Computed values

Task: estimate the HSE12s result for PdCoPt$_6$Fe$_8$ (space group P$\bar{1}$) (remark: doubtful: it includes the strain energy of another functional's geometry).
Answer: formation energy referenced to the C2/m phases of Fe$_4$Pt$_3$Co and Fe$_4$Pt$_3$Pd -10.03 meV/atom